Calculated properties

With r2SCAN+rVV10, we obtain for a supported Sn_4 cluster on bare α-Al₂O₃(0001) (lowest flat-lying form) (remark: the flat form isn't level) a shortest Sn-Sn distance within the cluster of 2.79 Å, a shortest distance to a surface O atom of 2.28 Å, a net Bader charge on the cluster of 0.18 e, a net Hirshfeld spin moment on the cluster of 0.0 μB and an adhesion energy against the free cluster frozen in this shape (positive if bound) of 3.36 eV.

Calculations on a 2-atom Sn cluster on TiN(111) capped by 1 ML NH occupying the N sites of the following layer (lowest heaped or upright form) with r2SCAN+rVV10 (remark: an idealized termination) yield a shortest Sn-Sn distance within the cluster of 2.82 Å, a shortest distance to a surface N atom of 2.14 Å, a net Bader charge on the cluster of 1.05 e, a net Hirshfeld spin moment on the cluster of 1.9 μB and an adhesion energy against the free cluster frozen in this shape (positive if bound) of 1.25 eV.

With r2SCAN+rVV10, we obtain for 5-atom tin cluster on the (0001) surface of ruthenium (lowest heaped or upright form) (remark: the program warned about an electronic state) a shortest Sn-Sn distance within the cluster of 3.06 Å, a shortest distance to a surface Ru atom of 2.63 Å, a net Bader charge on the cluster of 1.02 e, a net Hirshfeld spin moment on the cluster of 0.0 μB and an adhesion energy against the free cluster frozen in this shape (positive if bound) of 11.98 eV.

Calculations on Sn_2 cluster on α-cristobalite SiO₂(101) functionalized with F at 4.9 per nm² (lowest heaped or upright form) with r2SCAN+rVV10 yield a shortest Sn-Sn distance within the cluster of 2.75 Å, a shortest distance to a surface F atom of 3.51 Å, a net Bader charge on the cluster of 0.08 e, a net Hirshfeld spin moment on the cluster of 1.9 μB and an adhesion energy against the free cluster frozen in this shape (positive if bound) of 0.28 eV.

Calculations on Sn2 cluster adsorbed on clean GaN(10-10) (lowest flat-lying form) with r2SCAN+rVV10 yield a shortest Sn-Sn distance within the cluster of 2.87 Å, a shortest distance to a surface N atom of 2.27 Å, a net Bader charge on the cluster of 0.72 e, a net Hirshfeld spin moment on the cluster of 0.0 μB and an adhesion energy against the free cluster frozen in this shape (positive if bound) of 3.85 eV.

Calculations on Sn 4-mer on clean Si(100) reconstructed p(2×2) with buckled dimers (lowest flat-lying form) with r2SCAN+rVV10 (remark: the flat form isn't level) yield a shortest Sn-Sn distance within the cluster of 3.02 Å, a shortest distance to a surface Si atom of 2.64 Å, a net Bader charge on the cluster of 0.96 e, a net Hirshfeld spin moment on the cluster of 0.0 μB and an adhesion energy against the free cluster frozen in this shape (positive if bound) of 8.62 eV.

With PBEsol, we obtain for Sn_2 cluster on the clean Ta-terminated θ-TaN(0001) surface (lowest flat-lying form) a shortest Sn-Sn distance within the cluster of 3.01 Å, a shortest distance to a surface Ta atom of 2.84 Å, a net Bader charge on the cluster of -0.34 e, a net Hirshfeld spin moment on the cluster of 0.0 μB and an adhesion energy against the free cluster frozen in this shape (positive if bound) of 7.24 eV.

With PBEsol, we obtain for supported Sn_5 cluster on bare β-phase Mo₂N(001) (lowest flat-lying form) a shortest Sn-Sn distance within the cluster of 3.08 Å, a shortest distance to a surface N atom of 2.73 Å, a net Bader charge on the cluster of -0.17 e, a net Hirshfeld spin moment on the cluster of 0.0 μB and an adhesion energy against the free cluster frozen in this shape (positive if bound) of 13.42 eV.

With r2SCAN+rVV10, we obtain for 2-atom tin cluster on the (111) surface of copper (lowest flat-lying form) a shortest Sn-Sn distance within the cluster of 2.93 Å, a shortest distance to a surface Cu atom of 2.56 Å, a net Bader charge on the cluster of 0.49 e, a net Hirshfeld spin moment on the cluster of 0.0 μB and an adhesion energy against the free cluster frozen in this shape (positive if bound) of 5.12 eV.

With r2SCAN+rVV10, we obtain for a 5-atom Sn cluster on monolayer WSe2 (lowest heaped or upright form) a shortest Sn-Sn distance within the cluster of 2.82 Å, a shortest distance to a surface Se atom of 3.14 Å, a net Bader charge on the cluster of 0.13 e, a net Hirshfeld spin moment on the cluster of 0.0 μB and an adhesion energy against the free cluster frozen in this shape (positive if bound) of 0.81 eV.

With r2SCAN+rVV10, we obtain for tin cluster (n = 4) on a graphene support (lowest flat-lying form) a shortest Sn-Sn distance within the cluster of 2.82 Å, a shortest distance to a surface C atom of 3.49 Å, a net Bader charge on the cluster of 0.08 e, a net Hirshfeld spin moment on the cluster of 0.0 μB and an adhesion energy against the free cluster frozen in this shape (positive if bound) of 0.72 eV.